Within r2SCAN, Mn13Fe3 (Amm2) (+2.4% biaxial strain in the (100) plane) (remark: doubtful: it relaxed to a cell whose proportions differ from the given one's by over 8%) is found to have a net magnetic moment of 3.60 μB/atom.